Relaxed structures from a DFT study of the reaction O-ZnCl* + H2O → O-Zn(OH)* + HCl (co-reactant's ligand exchange; following O-H* + ZnCl2 → O-ZnCl* + HCl; the grafted Zn is bonded to one O and one OH of the surface) on amorphous InGaZnO4 with 6.9 OH per nm²

They can include metastable forms, forms that only their symmetry keeps from distorting, and reference structures, such as a clean host or a free molecule. Many lattices were held, and may come from another functional. Learned potentials proposed many of the starting structures, and made any amorphous part.

A slab (12 Ga, 14 H, 12 In, 56 O and 13 Zn atoms), relaxed in r2SCAN+rVV10 with the first 49 atoms held:
107
Lattice="10.829 0 0 0.3179 10.7511 0 0 0 25" pbc="T T F"
H 6.159 1.301 6.038
H 9.985 6.903 6
O 6.706 1.677 6.732
H 1.831 8.44 6.737
O 10.09 6.826 6.95
O 8.868 9.608 7.05
H 6.772 5.285 7.134
O 2.513 8.651 7.381
H 3.297 10.146 7.561
Zn 3.717 7.121 7.902
Zn 6.086 3.032 8.03
O 6.423 4.947 7.963
O 2.601 5.678 8.016
In 7.698 0.346 8.124
Zn 0.766 6.134 8.088
Ga 9.493 8.29 8.071
O 3.888 10.652 8.162
O 5.386 7.717 8.442
O 4.489 2.702 9.114
O 0.259 7.92 9.051
O 1.716 3.176 9.243
Zn 1.709 9.127 9.236
Ga 4.83 9.322 9.173
O 7.258 2.042 9.269
In 2.622 1.39 9.402
H 9.552 5.044 9.396
O 10.501 5.272 9.447
O 6.345 10.305 9.376
O 8.415 7.617 9.45
In 3.377 4.463 9.578
In 6.727 6.307 9.645
O 9.246 10.389 9.787
O 0.994 0.127 9.881
O 3.435 8.629 10.243
In 5.629 1.426 10.6
O 8.09 4.944 10.619
O 4.987 5.459 10.582
Ga 10.218 0.599 10.681
O 9.913 2.411 10.734
Zn 8.079 2.971 10.749
In 10.23 7.105 10.838
In 7.68 9.351 10.783
In 0.573 3.853 10.89
O 3.678 0.929 11.12
O 2.184 5.177 11.183
Zn 4.381 7.154 11.381
O 6.287 7.765 11.385
O 6.467 2.804 11.964
Zn 2.419 8.977 11.968
O 0.574 8.494 11.891
O 6.565 0.06 11.988
O 1.536 2.346 12.104
O 10.408 5.542 12.224
Zn 5.658 4.57 12.296
Ga 8.685 4.962 12.446
O 9.975 0.341 12.537
O 8.782 8.309 12.472
Ga 2.909 1.227 12.87
O 3.32 7.339 12.923
Ga 7.129 7.523 13.061
Ga 10.305 9.339 13.111
O 8.902 3.274 13.189
O 7.181 5.7 13.22
In 2.264 5.44 13.297
O 3.045 10.122 13.323
In 10.778 2.186 13.486
In 6.578 1.281 13.604
O 4.246 4.612 13.647
O 4.473 1.655 13.897
Zn 4.21 8.728 14.006
O 6.067 8.44 14.223
O 1.676 1.337 14.462
O 0.945 4.01 14.499
Ga 4.742 3.264 14.787
O 10.871 9.577 14.864
O 7.508 0.031 15.033
O 6.616 2.948 15.036
Ga 8.421 3.364 15.009
O 1.471 6.524 15.005
Zn 1.949 10.283 15.203
O 9.733 2.106 15.453
O 9.116 4.989 15.485
Ga 6.988 9.252 15.617
Ga 0.213 5.315 15.743
Zn 9.288 0.296 15.769
O 8.317 8.011 15.834
O 3.285 8.834 15.841
In 1.675 2.577 16.107
Zn 2.94 6.94 16.1
O 3.694 3.293 16.323
Zn 10.315 8.404 16.317
H 4.033 9.179 16.4
Ga 8.497 6.349 16.617
H 3.752 4.245 16.708
O 5.661 9.566 16.849
O 1.556 0.65 16.993
O 10.33 6.643 17.003
O 3.877 5.724 17.12
O 0.767 4.131 17.202
H 5.709 10.453 17.221
H 4.79 5.975 17.331
O 10.113 10.077 17.396
H 0.792 0.421 17.543
O 7.037 5.912 17.589
H 1.204 4.562 17.945
H 7.123 5.063 18.034
H 9.49 10.023 18.127

A slab (12 Ga, 14 H, 12 In, 56 O and 13 Zn atoms), relaxed in r2SCAN+rVV10 with the first 49 atoms held:
107
Lattice="10.829 0 0 0.3179 10.7511 0 0 0 25" pbc="T T F"
H 6.159 1.301 6.038
H 9.985 6.903 6
O 6.706 1.677 6.732
H 1.831 8.44 6.737
O 10.09 6.826 6.95
O 8.868 9.608 7.05
H 6.772 5.285 7.134
O 2.513 8.651 7.381
H 3.297 10.146 7.561
Zn 3.717 7.121 7.902
Zn 6.086 3.032 8.03
O 6.423 4.947 7.963
O 2.601 5.678 8.016
In 7.698 0.346 8.124
Zn 0.766 6.134 8.088
Ga 9.493 8.29 8.071
O 3.888 10.652 8.162
O 5.386 7.717 8.442
O 4.489 2.702 9.114
O 0.259 7.92 9.051
O 1.716 3.176 9.243
Zn 1.709 9.127 9.236
Ga 4.83 9.322 9.173
O 7.258 2.042 9.269
In 2.622 1.39 9.402
H 9.552 5.044 9.396
O 10.501 5.272 9.447
O 6.345 10.305 9.376
O 8.415 7.617 9.45
In 3.377 4.463 9.578
In 6.727 6.307 9.645
O 9.246 10.389 9.787
O 0.994 0.127 9.881
O 3.435 8.629 10.243
In 5.629 1.426 10.6
O 8.09 4.944 10.619
O 4.987 5.459 10.582
Ga 10.218 0.599 10.681
O 9.913 2.411 10.734
Zn 8.079 2.971 10.749
In 10.23 7.105 10.838
In 7.68 9.351 10.783
In 0.573 3.853 10.89
O 3.678 0.929 11.12
O 2.184 5.177 11.183
Zn 4.381 7.154 11.381
O 6.287 7.765 11.385
O 6.467 2.804 11.964
Zn 2.419 8.977 11.968
O 0.584 8.487 11.885
O 6.573 0.065 11.988
O 1.532 2.35 12.11
O 10.406 5.539 12.229
Zn 5.653 4.57 12.301
Ga 8.682 4.954 12.446
O 8.799 8.313 12.43
O 9.974 0.344 12.534
Ga 2.906 1.229 12.867
O 3.315 7.334 12.927
Ga 7.159 7.527 13.068
Ga 10.313 9.338 13.093
O 8.905 3.272 13.205
O 7.183 5.702 13.224
In 2.246 5.442 13.298
O 3.039 10.121 13.33
In 10.777 2.185 13.492
In 6.565 1.282 13.602
O 4.228 4.6 13.641
O 4.465 1.646 13.891
Zn 4.211 8.724 13.997
O 6.068 8.492 14.175
O 1.679 1.348 14.468
O 0.941 4.025 14.518
Ga 4.717 3.255 14.79
O 10.91 9.6 14.833
O 6.596 2.946 15.022
Ga 8.402 3.33 15.023
O 1.438 6.554 15.013
O 7.491 0.066 15.07
Zn 1.978 10.289 15.194
O 8.434 7.961 15.449
O 9.737 2.092 15.464
O 9.085 4.937 15.546
Ga 7.079 9.211 15.546
Zn 9.3 0.279 15.766
Ga 0.194 5.32 15.756
O 3.314 8.808 15.848
In 1.654 2.569 16.124
Zn 2.963 6.878 16.064
Zn 10.39 8.351 16.204
O 3.671 3.258 16.321
Ga 8.455 6.407 16.485
H 4.033 9.095 16.451
H 3.753 4.212 16.706
O 1.536 0.632 16.996
O 3.995 5.689 17.002
O 10.268 6.646 16.989
O 5.948 9.175 17.002
H 4.937 5.893 17.121
O 0.9 4.218 17.185
O 10.088 9.986 17.348
H 0.769 0.376 17.53
O 6.935 6.266 17.452
H 6.616 7.163 17.637
H 6.03 9.959 17.556
H 0.503 4.283 18.057
H 9.49 9.912 18.096

A slab (12 Ga, 14 H, 12 In, 56 O and 13 Zn atoms), relaxed in r2SCAN+rVV10 with the first 49 atoms held:
107
Lattice="10.829 0 0 0.3179 10.7511 0 0 0 25" pbc="T T F"
H 6.159 1.301 6.038
H 9.985 6.903 6
O 6.706 1.677 6.732
H 1.832 8.44 6.737
O 10.09 6.826 6.95
O 8.868 9.608 7.05
H 6.772 5.285 7.134
O 2.513 8.651 7.381
H 3.297 10.146 7.561
Zn 3.717 7.121 7.902
Zn 6.086 3.032 8.03
O 6.423 4.947 7.963
O 2.601 5.678 8.016
In 7.698 0.346 8.124
Zn 0.766 6.134 8.088
Ga 9.493 8.29 8.071
O 3.888 10.652 8.162
O 5.386 7.717 8.442
O 4.489 2.702 9.114
O 0.259 7.92 9.051
O 1.716 3.176 9.243
Zn 1.709 9.127 9.236
Ga 4.83 9.322 9.173
O 7.258 2.042 9.269
In 2.622 1.39 9.402
H 9.552 5.044 9.396
O 10.501 5.272 9.447
O 8.415 7.617 9.45
O 6.345 10.305 9.376
In 3.377 4.463 9.578
In 6.727 6.307 9.645
O 9.246 10.39 9.787
O 0.994 0.127 9.881
O 3.435 8.628 10.243
In 5.629 1.426 10.6
O 8.09 4.944 10.619
O 4.987 5.459 10.582
Ga 10.218 0.599 10.681
O 9.913 2.411 10.734
Zn 8.079 2.971 10.749
In 10.23 7.105 10.838
In 7.68 9.351 10.783
In 0.573 3.853 10.89
O 3.678 0.929 11.12
O 2.184 5.177 11.183
Zn 4.381 7.154 11.381
O 6.286 7.765 11.385
O 6.467 2.804 11.964
Zn 2.419 8.978 11.968
O 0.573 8.495 11.891
O 6.564 0.06 11.989
O 1.535 2.345 12.104
O 10.408 5.543 12.224
Zn 5.658 4.569 12.296
Ga 8.684 4.963 12.445
O 9.973 0.342 12.536
O 8.781 8.309 12.474
Ga 2.907 1.225 12.87
O 3.319 7.34 12.924
Ga 7.127 7.523 13.062
Ga 10.304 9.34 13.111
O 8.902 3.276 13.189
O 7.179 5.7 13.219
In 2.262 5.442 13.296
O 3.045 10.12 13.325
In 10.776 2.184 13.485
In 6.575 1.28 13.604
O 4.244 4.612 13.647
O 4.471 1.656 13.897
Zn 4.207 8.724 14.013
O 6.065 8.439 14.225
O 1.673 1.336 14.462
O 0.942 4.012 14.498
Ga 4.739 3.265 14.787
O 10.869 9.579 14.864
O 7.505 0.03 15.034
O 6.613 2.947 15.037
Ga 8.418 3.366 15.008
O 1.464 6.527 15.001
Zn 1.946 10.284 15.206
O 9.731 2.109 15.453
O 9.112 4.992 15.484
Ga 6.985 9.252 15.619
Ga 0.208 5.317 15.741
Zn 9.283 0.301 15.775
O 8.312 8.011 15.843
O 3.281 8.835 15.845
In 1.666 2.579 16.105
Zn 2.923 6.944 16.109
O 3.687 3.293 16.321
Zn 10.31 8.404 16.311
H 4.03 9.179 16.404
Ga 8.496 6.348 16.623
H 3.743 4.243 16.709
O 5.657 9.572 16.85
O 1.553 0.654 16.994
O 10.329 6.644 17.004
O 3.856 5.723 17.127
O 0.757 4.132 17.198
H 5.698 10.468 17.201
H 4.765 5.977 17.349
O 10.11 10.077 17.396
H 0.79 0.424 17.545
O 7.04 5.911 17.599
H 1.183 4.562 17.948
H 7.129 5.063 18.046
H 9.487 10.022 18.126

A slab (12 Ga, 14 H, 12 In, 56 O and 13 Zn atoms), relaxed in r2SCAN+rVV10 with the first 49 atoms held:
107
Lattice="10.829 0 0 0.3179 10.7511 0 0 0 25" pbc="T T F"
H 6.159 1.301 6.038
H 9.985 6.903 6
O 6.706 1.677 6.732
H 1.831 8.44 6.737
O 10.09 6.826 6.95
O 8.868 9.608 7.05
H 6.772 5.285 7.134
O 2.513 8.651 7.381
H 3.297 10.146 7.561
Zn 3.717 7.121 7.902
Zn 6.086 3.032 8.03
O 6.423 4.947 7.963
O 2.601 5.678 8.016
In 7.698 0.346 8.124
Zn 0.766 6.134 8.088
Ga 9.493 8.29 8.071
O 3.888 10.652 8.162
O 5.386 7.717 8.442
O 4.489 2.702 9.114
O 0.259 7.92 9.051
O 1.716 3.176 9.243
Zn 1.709 9.127 9.236
Ga 4.83 9.322 9.173
O 7.258 2.042 9.269
In 2.622 1.39 9.402
H 9.552 5.044 9.396
O 10.501 5.272 9.447
O 6.345 10.305 9.376
O 8.415 7.617 9.45
In 3.377 4.463 9.578
In 6.727 6.307 9.645
O 9.246 10.389 9.787
O 0.994 0.127 9.881
O 3.435 8.629 10.243
In 5.629 1.426 10.6
O 8.09 4.944 10.619
O 4.987 5.459 10.582
Ga 10.218 0.599 10.681
O 9.913 2.411 10.734
Zn 8.079 2.971 10.749
In 10.23 7.105 10.838
In 7.68 9.351 10.783
In 0.573 3.853 10.89
O 3.678 0.929 11.12
O 2.184 5.177 11.183
Zn 4.381 7.154 11.381
O 6.287 7.765 11.385
O 6.467 2.804 11.964
Zn 2.419 8.977 11.968
O 0.573 8.471 11.935
O 6.557 0.058 11.977
O 1.535 2.337 12.082
O 10.397 5.53 12.219
Zn 5.66 4.572 12.295
O 9.989 0.317 12.546
Ga 8.678 4.956 12.453
O 8.786 8.311 12.485
Ga 2.901 1.221 12.86
O 3.328 7.345 12.921
Ga 7.133 7.528 13.056
O 8.87 3.246 13.182
O 7.168 5.702 13.209
Ga 10.318 9.319 13.178
In 2.303 5.451 13.311
O 3.034 10.127 13.312
In 10.756 2.188 13.434
In 6.579 1.289 13.581
O 4.255 4.598 13.663
O 4.469 1.638 13.882
Zn 4.232 8.721 13.999
O 6.099 8.453 14.234
O 1.656 1.366 14.444
O 0.91 4.031 14.469
Ga 4.728 3.233 14.778
O 7.535 0.063 14.979
O 6.599 2.939 15.043
Ga 8.401 3.368 15.009
O 1.505 6.477 15.019
O 10.863 9.558 14.953
Zn 1.934 10.336 15.186
O 9.077 5.025 15.378
O 9.772 2.159 15.473
Ga 7.018 9.301 15.609
Zn 9.303 0.328 15.748
Ga 0.166 5.344 15.698
O 3.385 8.987 15.781
O 8.338 8.092 15.941
In 1.445 2.568 16.093
O 3.595 3.161 16.28
Zn 2.102 7.65 16.289
H 4.097 9.29 16.406
Ga 8.448 6.356 16.548
Zn 10.289 8.527 16.691
H 3.719 3.878 16.912
O 5.732 9.641 16.887
O 1.416 0.662 16.972
O 10.245 6.574 17.01
O 0.91 4.267 17.188
H 5.758 10.558 17.182
O 7.056 5.691 17.481
O 9.797 10.271 17.508
H 0.778 0.359 17.633
O 1.292 8.412 17.789
H 6.537 6.401 17.872
H 0.328 4.262 17.956
H 9.003 10.268 18.05
H 0.955 7.706 18.354
